Computed values

formula	symmetry	functional	computed E$_g$ [eV]	experimental value
B1 Ba3 O12 P3	Ibca, #73	HSE06	6.9	-
Ca1 I3 Rb1	Cmcm, #63	HSE06	4.6	-
Na3NiRh3O8	R-3m	HSE06	0.0	-
Cu2 Mo1 Se4	I-42m, #121	HSE06	1.5	-
Cs3 O6 Pa1 Sr2	C2/m, #12	HSE06	4.3	-
Mg1 Mn1 O6 Pt1	P-31c, #163	HSE06	0.0	-
La4 S2 Se1 Te1	P2/m, #10	HSE06	0.0	-
Cs2 Ge1 P2	Ibam, #72	HSE06	1.9	-
V6PdGa	Pm-3	r2SCAN	0.0	-
Ag2 Br6 Ca1 Rb2	C2/m, #12	HSE06	3.8	-
InGeTaO6	P-31c	r2SCAN	3.7	-
NbCo4Ga3	R-3m	r2SCAN	0.0	-
Pd3Ag5Au2	P-1	r2SCAN	0.0	-
zinc-blende MgSe	F-43m	GW (G₀W₀@r²SCAN)	4.6	band gap 4.05 eV (zinc blende, 300 K)
F9 K3 Na2 Rh1	C2/m, #12	HSE06	1.7	-
La4Rh2Ir	Fdd2	r2SCAN	0.0	-